DFT results

| formula | symmetry | theory | remark | highest Γ-point phonon frequency [cm-1] |
|---|---|---|---|---|
| BaGa2O4 | P21 | GGA-PBEsol | without LO-TO splitting | 765 |